{"formula": "amorphous SiO₂ with 4.1 OH per 100 Å² of surface", "case": "reaction MoF6 → MoF5* + F* at a full inhibitor layer of acetylacetone (enol) (bound by Hacac → C5H7O2* + H*; 0.7 per nm²), cell footprint 1.45 nm², gas pressure set to 10 Pa", "xc": "transition-state theory on optB88-vdW//r2SCAN+rVV10", "remark": "not checked against measurements; a product has no bond to the surface, and might desorb; from a constrained structure, not a true saddle; one patch of a glass that a learned potential made; the product can fall back, so it assumes a further step that takes 1 s; the slab has a lower form; with estimated vibrations", "base-10 logarithm of the per-site net rate in s⁻¹ at 250 °C, assuming no competing reactions": -2.4, "base-10 logarithm of the per-site net rate in s⁻¹ at 400 °C, assuming no competing reactions": -3.9, "base-10 logarithm of the per-site net rate in s⁻¹ at 550 °C, assuming no competing reactions": -5.4}
{"formula": "OH-covered Cu₂O(100) (5.6 bridging OH per nm²), a model for native Cu oxide", "case": "reaction Ru(tmm)(CO)3 → Ru(tmm)(CO)2* + CO (Ru(tmm)(CO)3 = tricarbonyl(trimethylenemethane)ruthenium) at a full inhibitor layer of aniline (bound by aniline + OH* → C6H6N* + H2O; 4.2 per nm²), cell footprint 1.43 nm², gas pressure set to 10 Pa", "xc": "transition-state theory on HSE06-D3(BJ)//r2SCAN+rVV10", "remark": "not checked against measurements; from a constrained structure, not a true saddle; the final products' energy is unknown; with estimated vibrations", "base-10 logarithm of the per-site net rate in s⁻¹ at 150 °C, assuming no competing reactions": -50.0, "base-10 logarithm of the per-site net rate in s⁻¹ at 250 °C, assuming no competing reactions": -40.7, "base-10 logarithm of the per-site net rate in s⁻¹ at 350 °C, assuming no competing reactions": -34.4}